First-principles data

compound & space group & case & method & calculated bandgap [eV] & measured \\
\hline
body-centered tetragonal zinc oxide & - & under biaxial strain of +0.5% in the (001) plane & GGA-PBE & 0.71 & unstrained ZnO (wurtzite, P63mc): band gap 3.2 eV \\
LuNbSi2 & Pmc21 & on the lattice of ScNbSi2 & r²SCAN+SOC & 0.00 & - \\
MoWTe$_4$ & P$\bar{6}$m2, No. 187 & at a pressure of 1 GPa & rev-vdW-DF2 & 0.61 & - \\
NbTaV$_2$O$_8$ & Immm, No. 71 & +1.6% [001] uniaxial strain & GGA-PBE & 0.00 & - \\
zinc-blende SiGe & - & - & B3LYP & 1.79 & Si0.5Ge0.5 (alloy, amorphous): optical gap 1.45 eV (film, hydrogenated a-Si,Ge:H, about 50 at.% Ge, glow discharge, Tauc plot) \\
AlGaIn2S6 & R3, No. 146 & R3 order with 25% unlike pairs & HSE06@PBE & 1.97 & - \\
Bi$_2$ZrHfBr$_2$ & - & two-dimensional structure, +1.5% in-plane biaxial strain & rVV10 & 0.00 & - \\
Sn$_3$S$_5$Se & P3m1, No. 156 & - & LDA (VWN) & 0.63 & - \\
thortveitite-type indium germanate & C2/m, No. 12 & under biaxial strain of +1.2% in the (010) plane & HSE06@PBE & 3.37 & unstrained In2Ge2O7 (C2/m): band gap 4.43 eV \\
Ti$_2$ZrHfO$_8$ & Pm, No. 6 & -2% [001] uniaxial strain & GGA-PBE & 3.35 & - \\
Mo$_3$WS$_8$ & Pmm2, No. 25 & under biaxial strain of -1% in the (010) plane & HSE06@PBE & 1.30 & - \\
boron arsenate & I$\bar{4}$, No. 82 & at the lattice parameters of BPO$_4$ & rSCAN & 5.48 & - \\
MnGeS2 & C2/m & on the lattice of MnSnS2 & DFT-LDA & 0.61 & - \\
Si$_2$GeO$_6$ & C2, No. 5 & +1.5% [100] uniaxial strain & PBE+D3(BJ) & 4.56 & - \\
Al$_2$CuNi & P4/mmm, No. 123 & +1% biaxial (100) strain at constant perpendicular cell length & revPBE & 0.00 & - \\
wurtzite CdSe & P63mc & - & GGA-PBE & 0.52 & band gap 1.74 eV (α, 298 K) \\